DFT-r2SCAN run on SnGa3Cu4Sr2 in P-4m2 finished: real relative permittivity (n² − k²) at 633 nm = -15, imaginary dielectric function ε2(633 nm) = 15
DFT-r2SCAN run on GaMnTi2 in P4/mmm finished: real relative permittivity (n² − k²) at 633 nm = 17, imaginary dielectric function ε2(633 nm) = 26
DFT-r2SCAN run on Sn2Au3Mg8 in Cmmm finished: real relative permittivity (n² − k²) at 633 nm = -4.1, imaginary dielectric function ε2(633 nm) = 16
DFT-r2SCAN run on Sr2Zn2Ga in C2/c finished: real relative permittivity (n² − k²) at 633 nm = -9.3, imaginary dielectric function ε2(633 nm) = 15
DFT-r2SCAN run on Ga4Zn2Ag3 in P3m1 finished: real relative permittivity (n² − k²) at 633 nm = -33, imaginary dielectric function ε2(633 nm) = 28
DFT-r2SCAN run on SnAgSrBa in F-43m finished: real relative permittivity (n² − k²) at 633 nm = 2.9, imaginary dielectric function ε2(633 nm) = 9.9
DFT-r2SCAN run on YPd5Ga2 in Immm finished: real relative permittivity (n² − k²) at 633 nm = -5.5, imaginary dielectric function ε2(633 nm) = 23
DFT-r2SCAN run on InPt4MgSc2 in P4/mmm finished: real relative permittivity (n² − k²) at 633 nm = -9.2, imaginary dielectric function ε2(633 nm) = 6.0
DFT-r2SCAN run on In5Mg2 in C2/c finished: real relative permittivity (n² − k²) at 633 nm = -41, imaginary dielectric function ε2(633 nm) = 13
r2SCAN+rVV10 run on YScBiTe in R3m finished: real relative permittivity (n² − k²) at 633 nm = 8.0, imaginary dielectric function ε2(633 nm) = 12
DFT-r2SCAN run on SnPdTm in Pnma finished: real relative permittivity (n² − k²) at 633 nm = 0.17, imaginary dielectric function ε2(633 nm) = 15
DFT-r2SCAN run on Pd2NiSb2 in Ibam finished: real relative permittivity (n² − k²) at 633 nm = -6.2, imaginary dielectric function ε2(633 nm) = 24
DFT-r2SCAN run on platinum monoboride (PtB) in R-3m finished: real relative permittivity (n² − k²) at 633 nm = 3.3, imaginary dielectric function ε2(633 nm) = 16
DFT-r2SCAN run on Zn4IrRh5 in P4/mmm finished: real relative permittivity (n² − k²) at 633 nm = -9.8, imaginary dielectric function ε2(633 nm) = 21
DFT-r2SCAN run on MgSc5N6 in C2/m finished: real relative permittivity (n² − k²) at 633 nm = 6.0, imaginary dielectric function ε2(633 nm) = 1.2
DFT-r2SCAN run on GaRh2Sc in Fm-3m finished: real relative permittivity (n² − k²) at 633 nm = -1.7, imaginary dielectric function ε2(633 nm) = 20
DFT-r2SCAN run on CuLaCaSi3 in Fmmm finished: real relative permittivity (n² − k²) at 633 nm = 9.7, imaginary dielectric function ε2(633 nm) = 14
DFT-r2SCAN run on Sn4TaTi in I4/mcm finished: real relative permittivity (n² − k²) at 633 nm = 1.9, imaginary dielectric function ε2(633 nm) = 19
DFT-r2SCAN run on ZnIrRhZr in F-43m finished: real relative permittivity (n² − k²) at 633 nm = -2.3, imaginary dielectric function ε2(633 nm) = 15
DFT-r2SCAN run on Ga4ScCa3 in P4/mmm finished: real relative permittivity (n² − k²) at 633 nm = -4.7, imaginary dielectric function ε2(633 nm) = 17
DFT-r2SCAN run on InIr4La in F-43m finished: real relative permittivity (n² − k²) at 633 nm = -8.8, imaginary dielectric function ε2(633 nm) = 42
DFT-r2SCAN run on Ni2Sc5Te in I4/mcm finished: real relative permittivity (n² − k²) at 633 nm = -0.60, imaginary dielectric function ε2(633 nm) = 15
DFT-r2SCAN run on ZnNi4V in C2/m finished: real relative permittivity (n² − k²) at 633 nm = -8.5, imaginary dielectric function ε2(633 nm) = 34
r2SCAN+rVV10 run on TiZrTe4 in P2/m finished: real relative permittivity (n² − k²) at 633 nm = 2.0, imaginary dielectric function ε2(633 nm) = 7.2
DFT-r2SCAN run on Au4Zn3Ga in I4/mmm finished: real relative permittivity (n² − k²) at 633 nm = -18, imaginary dielectric function ε2(633 nm) = 19
DFT-r2SCAN run on YCuSn in P63/mmc finished: real relative permittivity (n² − k²) at 633 nm = -5.1, imaginary dielectric function ε2(633 nm) = 15
DFT-r2SCAN run on La5Zn2In5 in C2/m finished: real relative permittivity (n² − k²) at 633 nm = -2.5, imaginary dielectric function ε2(633 nm) = 25
DFT-r2SCAN run on InAu5Ca in I-4m2 finished: real relative permittivity (n² − k²) at 633 nm = -11, imaginary dielectric function ε2(633 nm) = 22
DFT-r2SCAN run on AlRh5Y2B2 in P4/mbm finished: real relative permittivity (n² − k²) at 633 nm = 5.4, imaginary dielectric function ε2(633 nm) = 18
DFT-r2SCAN run on AgPd6Sb in P4/mmm finished: real relative permittivity (n² − k²) at 633 nm = -9.5, imaginary dielectric function ε2(633 nm) = 22
DFT-r2SCAN run on Al5AgPtSr in Imm2 finished: real relative permittivity (n² − k²) at 633 nm = 1.3, imaginary dielectric function ε2(633 nm) = 22
DFT-r2SCAN run on eta-Zn2Mg finished: real relative permittivity (n² − k²) at 633 nm = -31, imaginary dielectric function ε2(633 nm) = 41